- Pd(001) on Ti-terminated Ti₃AlC₂(0001): r²SCAN+rVV10 spacing 2.08 Å
- Y₃Re deposited on amorphous HfO₂: r²SCAN with HSE06 band edges (remark: a learned potential made the glass; doubtful) hole barrier 4.589 eV
- P6̄m2 ZrTe(112̄0)/P1̄ Bi₄O₇(010): r²SCAN+rVV10 (remark: this method failed a lab check: work of separation) work of separation 2.47 J/m²
- SiO₂/4H-SiC(0001) interface with P on the Si site, incorporated dose: 1.74x10^14 at/cm2: HSE06 (remark: an idealized interface; this method failed its lab check) segregation energy (from the interior of 4H-SiC) -0.09 eV
- P6̄2m TaN(101̄0)/I4̄2m Cu₂CdSnS₄(103): r²SCAN+rVV10 (remark: this method failed a lab check: work of separation) work of separation 2.62 J/m²
- P2₁/c Co₂Al₉(101)/P4₂/nmc ZrO₂(101): r²SCAN+rVV10 with HSE06 band edges (remark: this method failed a lab check: a barrier's change between two metals on one substrate) electron barrier 1.60 eV, hole barrier 4.09 eV
- LaGe contact on Ge(001): r2SCAN interface energy 0.29 J/m²
- Fd3̄m Si(100)/P4/nmm SmSF(001) heterostructure: r²SCAN+rVV10 with HSE06 band edges (remark: 4f levels left out) valence offset (film less substrate) 1.90 eV, conduction offset (film less substrate) 0.98 eV
- Ge/Ga₀.₈₇₅Al₀.₁₂₅As interface (substrate: GaAs(110)): HSE06 + spin-orbit coupling (remark: this method failed a lab check: barrier for electrons) electron barrier from the first layer into the second 0.055 eV
- Fm-3m SrF2(111) on Fm-3m Ni(111): r²SCAN+rVV10 (remark: this method missed its lab check) static permittivity of the film's bulk crystal along the normal 6.49, electronic permittivity of the film's bulk crystal along the normal 2.18
- Fm3̄m BaF₂(111)/Fm3̄m Au(111): r²SCAN+rVV10 (remark: this method missed its lab check) electronic permittivity of the film along the normal 2.30
- P2₁/m ZrTe₃(101̄)/I4̄2d CuAlSe₂(110): r²SCAN+rVV10 (remark: this method failed a lab check: work of separation) work of separation 0.55 J/m²
- Lu₃Si₅ contact on 6H-SiC(0001): r²SCAN with HSE06 band edges (remark: this method failed its lab check) electron barrier 0.84 eV, hole barrier 2.07 eV
- AlRh deposited on amorphous HfO₂: r²SCAN with HSE06 band edges (remark: a learned potential made the glass; doubtful) hole barrier 3.878 eV
- Bi incorporated on Ge or Si sites at the SiO₂/Si₀.₇₅Ge₀.₂₅(001) heterojunction interface, incorporated dose: 1.66x10^14 at/cm2: r2SCAN (remark: energies inside the insulator are largely the cost of charging the slab; an idealized interface; this method failed its lab check) energy relative to the main interface site (in place of Ge, in the interior of Si0.75Ge0.25) 0.04 eV, energy relative to the main interface site (in place of Si, in the interior of Si0.75Ge0.25) 0.11 eV, energy relative to the main interface site (in place of Si, in the sixth atomic layer of Si0.75Ge0.25) 0.17 eV, energy relative to the main interface site (in place of Si, in the third atomic layer of Si0.75Ge0.25) 0.20 eV, energy relative to the main interface site (in place of Ge, in the third atomic layer of Si0.75Ge0.25) 0.00 eV, energy relative to the main interface site (in place of Si, in the first atomic layer of Si0.75Ge0.25) 2.09 eV
- Ga₀.₈₁₂₅Al₀.₁₈₇₅N/In₀.₁₂₅Al₀.₄₃₇₅Ga₀.₄₃₇₅N interface (substrate: GaN(0001)): HSE06 + spin-orbit coupling (remark: this method failed a lab check: barrier for holes) hole barrier from the first layer into the second 0.057 eV